DFT results

Calculations on Hf6CrSn2 in P-62m with r2SCAN (remark: metallic, and in good metals electrons carry most of the heat) yield a bulk over shear modulus of 3.19, a longitudinal sound speed of 3.67 km/s, a transverse sound speed of 1.72 km/s, a mean sound speed of 1.94 km/s, a Debye temperature of 209 K and a minimum lattice thermal conductivity of 0.52 W/(m K).
Calculations on Ti8TaNb6 in R-3 with r2SCAN (remark: metallic, and in good metals electrons carry most of the heat) yield a bulk over shear modulus of 6.54, a longitudinal sound speed of 4.71 km/s, a transverse sound speed of 1.68 km/s, a mean sound speed of 1.90 km/s, a Debye temperature of 217 K and a minimum lattice thermal conductivity of 0.66 W/(m K).
Calculations on LaYMn2Si2 in P4mm with r2SCAN (remark: metallic, and in good metals electrons carry most of the heat) yield a bulk over shear modulus of 1.40, a longitudinal sound speed of 5.23 km/s, a transverse sound speed of 3.16 km/s, a mean sound speed of 3.50 km/s, a Debye temperature of 379 K and a minimum lattice thermal conductivity of 0.85 W/(m K).
Calculations on PbIn2S4 in Pnma with r2SCAN yield a bulk over shear modulus of 2.24, a longitudinal sound speed of 4.13 km/s, a transverse sound speed of 2.19 km/s, a mean sound speed of 2.44 km/s, a Debye temperature of 257 K and a minimum lattice thermal conductivity of 0.59 W/(m K).
Calculations on K2Zn4Mn2Si4O15 in Imm2 with r2SCAN+U yield a bulk over shear modulus of 3.08, a longitudinal sound speed of 6.47 km/s, a transverse sound speed of 3.08 km/s, a mean sound speed of 3.46 km/s, a Debye temperature of 431 K and a minimum lattice thermal conductivity of 1.2 W/(m K).
Calculations on BiAsTeSe2 in R3m with r2SCAN+rVV10 yield a bulk over shear modulus of 1.57, a longitudinal sound speed of 3.09 km/s, a transverse sound speed of 1.81 km/s, a mean sound speed of 2.01 km/s, a Debye temperature of 197 K and a minimum lattice thermal conductivity of 0.41 W/(m K).
Calculations on Sc3AsTe2 in C2/c with r2SCAN (remark: metallic, and in good metals electrons carry most of the heat) yield a bulk over shear modulus of 1.68, a longitudinal sound speed of 4.88 km/s, a transverse sound speed of 2.81 km/s, a mean sound speed of 3.12 km/s, a Debye temperature of 323 K and a minimum lattice thermal conductivity of 0.71 W/(m K).
Calculations on Ru5CuAl6 in Immm with r2SCAN (remark: metallic, and in good metals electrons carry most of the heat) yield a bulk over shear modulus of 1.78, a longitudinal sound speed of 6.83 km/s, a transverse sound speed of 3.87 km/s, a mean sound speed of 4.31 km/s, a Debye temperature of 542 K and a minimum lattice thermal conductivity of 1.5 W/(m K).
With r2SCAN, we obtain for La3Ni2Cu2Si4 in Immm (remark: metallic, and in good metals electrons carry most of the heat) a bulk over shear modulus of 1.89, a longitudinal sound speed of 5.34 km/s, a transverse sound speed of 2.97 km/s, a mean sound speed of 3.31 km/s, a Debye temperature of 370 K and a minimum lattice thermal conductivity of 0.88 W/(m K).
Calculations on C9H15NO2 in P1 with r2SCAN+rVV10 yield a bulk over shear modulus of 2.55, a longitudinal sound speed of 3.77 km/s, a transverse sound speed of 1.91 km/s, a mean sound speed of 2.15 km/s, a Debye temperature of 317 K and a minimum lattice thermal conductivity of 1.0 W/(m K).
Calculations on BaZn2Si2O7 in Cmcm with r2SCAN yield a bulk over shear modulus of 3.25, a longitudinal sound speed of 5.64 km/s, a transverse sound speed of 2.63 km/s, a mean sound speed of 2.96 km/s, a Debye temperature of 366 K and a minimum lattice thermal conductivity of 1.0 W/(m K).
Calculations on Ca2Mn3O8 in C2/m with r2SCAN+U yield a bulk over shear modulus of 2.22, a longitudinal sound speed of 7.47 km/s, a transverse sound speed of 3.96 km/s, a mean sound speed of 4.43 km/s, a Debye temperature of 584 K and a minimum lattice thermal conductivity of 1.7 W/(m K).
Calculations on Mg3Ga2 in P4/mbm with r2SCAN (remark: metallic, and in good metals electrons carry most of the heat) yield a bulk over shear modulus of 2.19, a longitudinal sound speed of 4.85 km/s, a transverse sound speed of 2.58 km/s, a mean sound speed of 2.89 km/s, a Debye temperature of 318 K and a minimum lattice thermal conductivity of 0.76 W/(m K).
Calculations on Ba3Pd8Pt in R-3m with r2SCAN (remark: metallic, and in good metals electrons carry most of the heat) yield a bulk over shear modulus of 3.24, a longitudinal sound speed of 3.75 km/s, a transverse sound speed of 1.75 km/s, a mean sound speed of 1.97 km/s, a Debye temperature of 215 K and a minimum lattice thermal conductivity of 0.54 W/(m K).
Calculations on Ti6O2N in P-31m with r2SCAN (remark: metallic, and in good metals electrons carry most of the heat) yield a bulk over shear modulus of 1.99, a longitudinal sound speed of 8.19 km/s, a transverse sound speed of 4.49 km/s, a mean sound speed of 5.01 km/s, a Debye temperature of 649 K and a minimum lattice thermal conductivity of 1.8 W/(m K).
With r2SCAN, we obtain for ZrCuSiAs-type LaMnAsO a bulk over shear modulus of 1.71, a longitudinal sound speed of 4.61 km/s, a transverse sound speed of 2.64 km/s, a mean sound speed of 2.93 km/s, a Debye temperature of 326 K and a minimum lattice thermal conductivity of 0.77 W/(m K).